{"formula": "diamond cubic silicon", "sg": "No. 227", "case": "point defect Hf_i, charge 0, spin 1, about C3v symmetry, nucleus: Hf with 10 Si at 2.47 to 2.82 Å, part of the defect and with the most spin", "xc": "PBEsol on HSE06 geometries", "remark": "the ground state is unsure; sensitive to the k-mesh", "integrated spin magnetization in the atom's Voronoi volume [electrons]": 0.312}